Computed values

When Mo_5 cluster on TiN(111) with O at 100% of the next-layer N sites (lowest-energy isomer identified, without surface reaction) is calculated with RPBE (remark: the same calculation in r2SCAN+rVV10 missed its lab check; an idealized termination), the E_b/n relative to isolated adatoms (positive = attractive) is 0.85 eV, the single-atom removal energy, referenced to an isolated adatom on the surface is 1.49 eV, the formation energy per atom relative to the bulk metal is 2.29 eV, the cluster binding energy per atom with respect to atoms in vacuum (> 0 if bound) is 3.36 eV and the energy to split into supported clusters of 3 and 2 atoms is 2.43 eV. When Nb3 cluster on H-terminated Si(111) (one H per top Si atom) (energetically lowest form found, including reactive binding to the surface) is calculated with r2SCAN+rVV10 (remark: this method missed its lab check; it reacts with the surface, and a lower structure may well be missing), the E_b/n relative to isolated adatoms (positive = attractive) is 1.76 eV, the formation energy per atom relative to the bulk metal is 1.60 eV and the cluster binding energy per atom with respect to atoms in vacuum (> 0 if bound) is 5.16 eV. When a Co cluster with 6 atoms on θ-TaN(0001), the next N sites being fully occupied by NH (lowest-energy isomer identified, without surface reaction) is calculated with GGA-PBEsol (remark: the same calculation in r2SCAN+rVV10 missed its lab check; rests on an intact structure that is metastable against reacting with the surface; an idealized termination), the E_b/n relative to isolated adatoms (positive = attractive) is 0.21 eV, the single-atom removal energy, referenced to an isolated adatom on the surface is 0.26 eV, the formation energy per atom relative to the bulk metal is 2.00 eV, the cluster binding energy per atom with respect to atoms in vacuum (> 0 if bound) is 3.82 eV, the energy to split into supported clusters of 4 and 2 atoms is 0.90 eV and the energy to split into supported clusters of 3 and 3 atoms is -2.90 eV. We ran r2SCAN+rVV10 on Pt3 on S-deficient monolayer MoS2 (freestanding, one S vacancy per 16 top S sites) (lowest-energy isomer identified, without surface reaction) (remark: this method missed its lab check; each separated part has a vacancy of its own) and found that its E_b/n relative to isolated adatoms (positive = attractive) is -1.18 eV and its single-atom removal energy, referenced to an isolated adatom on the surface is -1.15 eV. When an Sb cluster (n = 6) deposited on α-cristobalite SiO2(101) with 4.9 Q³ (single) silanols per nm² (lowest-energy isomer identified, without surface reaction) is calculated with GGA-PBEsol (remark: the same calculation in r2SCAN+rVV10 missed its lab check), the E_b/n relative to isolated adatoms (positive = attractive) is 2.57 eV, the single-atom removal energy, referenced to an isolated adatom on the surface is 3.13 eV, the cluster binding energy per atom with respect to atoms in vacuum (> 0 if bound) is 2.61 eV, the energy to split into supported clusters of 4 and 2 atoms is 1.33 eV and the energy to split into supported clusters of 3 and 3 atoms is 3.02 eV. We ran RPBE on a cluster of 2 aluminum atoms on the ruthenium (0001) surface with a quarter monolayer of oxygen ordered (2×2) in hcp hollow sites (lowest-energy isomer identified, without surface reaction) (remark: the same calculation in r2SCAN+rVV10 missed its lab check; rests on an intact structure that is metastable against reacting with the surface) and found that its E_b/n relative to isolated adatoms (positive = attractive) is 0.00 eV, its single-atom removal energy, referenced to an isolated adatom on the surface is -0.01 eV, its formation energy per atom relative to the bulk metal is -0.18 eV and its cluster binding energy per atom with respect to atoms in vacuum (> 0 if bound) is 3.34 eV. We ran HSE06+D3(BJ)//r2SCAN+rVV10 on a 2-atom W cluster on β-Si3N4(0001) with 6.0 Si-H and 6.0 NH per nm² (lowest form found, including any reaction with the surface) (remark: the same calculation in r2SCAN+rVV10 missed its lab check; it reacts with the surface, and a lower structure may well be missing) and found that its E_b/n relative to isolated adatoms (positive = attractive) is 2.11 eV and its cluster binding energy per atom with respect to atoms in vacuum (> 0 if bound) is 4.13 eV. When a 6-atom Mg cluster on bare α-Al2O3(0001) (lowest form found, unreacted with the surface) is calculated with HSE06+D3(BJ)//r2SCAN+rVV10 (remark: the same calculation in r2SCAN+rVV10 missed its lab check; the flat form isn't level), the E_b/n relative to isolated adatoms (positive = attractive) is 0.32 eV, the cluster binding energy per atom with respect to atoms in vacuum (> 0 if bound) is 1.81 eV and the energy to split into supported clusters of 4 and 2 atoms is 1.01 eV. When 6-atom Mo cluster on the Cu(111) surface (lowest-energy isomer identified, without surface reaction) is calculated with RPBE (remark: the same calculation in r2SCAN+rVV10 missed its lab check; a larger cell may hold a lower, longer shape; rests on an intact structure that is metastable against reacting with the surface), the E_b/n relative to isolated adatoms (positive = attractive) is 1.89 eV, the single-atom removal energy, referenced to an isolated adatom on the surface is 2.76 eV, the formation energy per atom relative to the bulk metal is 1.73 eV, the cluster binding energy per atom with respect to atoms in vacuum (> 0 if bound) is 3.92 eV, the energy to split into supported clusters of 4 and 2 atoms is 1.78 eV and the energy to split into supported clusters of 3 and 3 atoms is 1.73 eV.